DFT results

Calculations on Na2Ba2Te3 [I213] with r2SCAN+rVV10 yield a net moment of 0.00 μB/atom. Calculations on fluorite-type lead dioxide with DFT-r2SCAN yield a net moment of 0.00 μB/atom. With r2SCANh, we obtain for RbZr2N3 [I4/mmm] a net moment of 0.00 μB/atom. Calculations on BaMn4O8 [I4/m] with DFT-r2SCAN yield a net moment of 0.00 μB/atom.